| Crystal | Functional | Remark | E_elec(products) − E_elec(reactants) [eV] | Reaction free energy ΔG(T = 200 °C, p_i = 1 bar for each gas) [eV] | Reaction free energy ΔG(T = 300 °C, p_i = 1 bar for each gas) [eV] | Reaction free energy ΔG(T = 400 °C, p_i = 1 bar for each gas) [eV] |
|---|---|---|---|---|---|---|
| net reaction RuO₄(gas) + 8 N₂H₄(gas) → Ru(solid) + 8 NHNH(gas) + 4 H₂(gas) + 4 H₂O(gas) | rev-vdW-DF2 | this method missed its lab check, putting depositions too far uphill | 4.39 | -1.83 | -2.82 | -3.80 |